BaLaFe2O6 [Fm-3m] by HSEsol → largest local spin magnetic moment μ$_{spin}$ 3.688 μ_B
InAl$_{2}$Sb$_{3}$ [Imm2], (1 0 0) facet, 8.9 Å slab by r2SCAN → γ$_{surf}$ 0.6 J m⁻²
Sc5Cl8 [C2/m], sheet, 1 layer by LDA → electron work function 3.7 eV
Ta$_{3}$ZrNb$_{2}$N$_{3}$ [Cm] by PBEsol → average volume per atom 13 A^3/atom
ZrS$_{2}$, point defect $\mathrm{As_{S}}$ in a sheet, +1% in-plane biaxial strain, 4.17% As doping by PBE → computed highest occupied to lowest unoccupied eigenvalue gap 0.000 eV
CoNi$_{2}$Cu$_{2}$ [I4/mmm] by EAM (force field) (remark: without LO-TO splitting) → highest Γ-point phonon frequency 292 1/cm
Zr$_{3}$CN$_{2}$ [P-3m1], (10-10) facet, 11.3 Å slab by PET-MAD-S 1.6 (machine-learned potential) → γ$_{surf}$ 2.9 J m⁻²
CaPd$_{2}$Si$_{2}$ [I4/mmm], neutral point defect $\mathrm{Vac_{Si}}$, supercell of 25 atoms by PBEsol → DOS within ~0.4 eV of E$_{F}$ 0.503 states/eV per atom